First-principles data

Bi2O2(C4O4) (C2/m) by r²SCAN+rVV10 -> calculated Eg^dir 2.70 eV, calculated Eg^SOC 2.40 eV
Sn2Ga3IrY3 (P-62m), 193Ir Mössbauer spectrum by r²SCAN -> isomer shift (IS) at the Ir site relative to Ir metal 0.46 mm/s